{"formula": "splitting of a free MoF4Cl2 molecule into neutral MoF4Cl and Cl fragments", "xc": "CCSD(T)//ωB97X-D3(BJ)", "remark": "not checked against measurements; some of this molecule's thresholds have a large triples correction", "bond dissociation energy at 0 K [eV]": 1.77}
{"formula": "isolated neutral He–Pb atom pair", "case": "lowest state identified, atoms colliding head-on, vs. initial relative kinetic energy", "xc": "scalar-relativistic ωB97M-V", "remark": "not checked against measurements", "distance of closest approach (at 300 eV) [Å]": 0.4949, "distance of closest approach (at 1000 eV) [Å]": 0.3131, "distance of closest approach (at 3000 eV) [Å]": 0.1894}
{"formula": "Ru self-diffusion along the Σ7 (0001) twist grain boundary in hcp Ru", "xc": "r2SCAN", "remark": "this method missed its lab check", "formation energy of the Ru vacancy [eV]": 1.89, "formation energy of the Ru self-interstitial [eV]": 4.71}
{"formula": "amorphous TiO2 surface with an OH density of 4.1 nm⁻²", "case": "reaction Hf(NMe2)4 → Hf(NMe2)3* + NMe2* (Hf(NMe2)4 = tetrakis(dimethylamido)hafnium), surface cell area 1.46 nm²", "xc": "rev-vdW-DF2//r2SCAN+rVV10", "remark": "not checked against measurements; one patch of a glass that a learned potential made", "reaction energy (from the separated reactants to the adsorbed products) [eV]": -1.33}
{"formula": "wolfram (W)", "sg": "Im-3m", "case": "Li replacing W at the coherent twin interface with (112) twin plane", "xc": "RPBE on r2SCAN geometries", "remark": "not checked against measurements; the reference site may not be converged", "segregation energy (on the site nearest the fault plane, negative if bound) [eV]": 0.225, "segregation energy (on the lowest site near the fault, negative if bound) [eV]": -0.200}
{"formula": "gaseous MoBr2(CO)2", "case": "name: dibromodicarbonylmolybdenum", "xc": "binary-encounter-Bethe (BEB) theory on Hartree-Fock orbitals with an ωB97M-V threshold", "remark": "not checked against measurements; Hartree-Fock's electronic state may differ from DFT's", "total electron-impact ionization cross section at 70 eV [Å²]": 16.8, "total electron-impact ionization cross section at 100 eV [Å²]": 16.4, "total electron-impact ionization cross section at 200 eV [Å²]": 13.1, "total electron-impact ionization cross section at 500 eV [Å²]": 7.76, "total electron-impact ionization cross section at 1000 eV [Å²]": 4.73}
{"formula": "bare Ag(111)", "case": "ordered monolayer of the thiol C6H6S (R-SH → RS* + ½ H2, R = phenyl), 3.97 molecules per nm², 2 per cell", "xc": "r2SCAN+rVV10 on rev-vdW-DF2 geometries", "remark": "not checked against measurements", "work function of the uncoated surface [eV]": 4.55}
{"formula": "decomposition of surface-bound CHNC to surface-bound CNC and hydrogen adatom on Co(0001)", "xc": "harmonic transition-state theory on optB88-vdW//rev-vdW-DF2", "remark": "the same calculation in rev-vdW-DF2 missed its lab check on barriers", "log10 of the forward rate constant in s⁻¹ (200 °C)": 6.8, "log10 of the forward rate constant in s⁻¹ (300 °C)": 7.9, "log10 of the forward rate constant in s⁻¹ (400 °C)": 8.7, "log10 of the backward rate constant in s⁻¹ (300 °C, per site at unit coverages)": 8.2}
{"formula": "ferroelectric LiTaO3", "sg": "R3c", "case": "interstitial P", "xc": "r2SCAN", "Bader charge of the P atom (defect charge +5) [e]": 3.74, "Bader charge of the P atom (defect charge +3) [e]": 2.27, "Bader charge of the P atom (defect charge -1) [e]": -0.13, "Bader charge of the P atom (defect charge -3) [e]": -1.24}
{"formula": "S vacancy with added 2 F near the interface of amorphous SiO2 on monolayer MoS2", "case": "1L-MoS2 side of interface 1, defect-interface separation 1.5 Å", "xc": "HISS", "remark": "one site in one model; the defect moves or rebonds away from this site; includes a wider rearrangement of the stack; not checked against measurements", "passivation reaction energy (negative if exothermic) exchanging atoms with F2 molecules (Fermi level at mid-gap of monolayer MoS2) [eV]": -5.67, "passivation reaction energy (negative if exothermic) from 2 HF, releasing H2 (Fermi level at mid-gap of monolayer MoS2) [eV]": 0.41}
{"formula": "diamond cubic elemental silicon", "case": "Au_{i} center, charge 0, spin 1/2, about Td symmetry, nucleus: Si with 4 Si at 2.35 to 2.36 Å, 9.74 Å from the atom with the most spin, mean of 12 alike", "xc": "HSE06", "remark": "this charge is never the stable one; probably depends on the cell's size; the isotropic part lacks core polarization", "isotropic ²⁹Si hyperfine coupling a [MHz]": -3.49, "axial ²⁹Si hyperfine coupling b (A∥ = a + 2b) [MHz]": -0.29}
{"formula": "the reaction CHCHCH* → CHCHC* + H* on Si-terminated tetragonal WSi2(112)", "xc": "harmonic transition-state theory on RPBE//rev-vdW-DF2", "log10 of the forward rate constant in s⁻¹ (200 °C)": 5.0, "log10 of the forward rate constant in s⁻¹ (300 °C)": 6.5, "log10 of the forward rate constant in s⁻¹ (400 °C)": 7.5, "log10 of the backward rate constant in s⁻¹ (300 °C, per site at unit coverages)": 1.3}